Calculated properties

According to HSE06-D3(BJ)//r²SCAN+rVV10, the reaction O-H* + Hf(MeCp)2Me2 → O-Hf(MeCp)2Me* + CH4 (Hf(MeCp)2Me2 = dimethylbis(methylcyclopentadienyl)hafnium) on amorphous SiO₂ with 4.1 OH per 100 Å² of surface (supercell area of 1.45 nm²) (remark: r2SCAN+rVV10 missed its lab check on barriers; one patch of a glass that a learned potential made; the slab has a lower form) has an activation barrier (from the adsorbed state) of 0.64 eV and a transition-state energy (relative to the separated reactants) of -0.59 eV.

At the HSE06-D3(BJ)//r²SCAN+rVV10 level, the reaction Ge2H6(g) + H* → GeH3* + GeH4(g) (exchange with a surface group; the molecule's Ge atom gives one of its own H atoms to the leaving group, and takes the surface's) at a surface Si atom on H-terminated Si(001)-(2×1) under +1.5% in-plane strain (surface supercell of 2.44 nm²) (remark: not checked against measurements) shows an activation barrier (from the adsorbed state) of 1.71 eV, a transition-state energy (relative to the separated reactants) of 1.15 eV, a reverse barrier (from the adsorbed products) of 1.74 eV and an overall barrier (largest rise from any state to a later one, desorption included) of 1.71 eV.

At the rev-vdW-DF2//r²SCAN+rVV10 level, the reaction Ge-H* + BuSH → Ge-SBu* + H2 (BuSH = butanethiol) on Si0.5Ge0.5(100), with OH on each dimer's Si and H on its Ge, on alternate sides of the row (1.22 nm² cell) (remark: r2SCAN+rVV10 missed its lab check on barriers; one random arrangement of the alloy) shows an activation barrier (from the adsorbed state) of 1.45 eV and a transition-state energy (relative to the separated reactants) of 0.82 eV.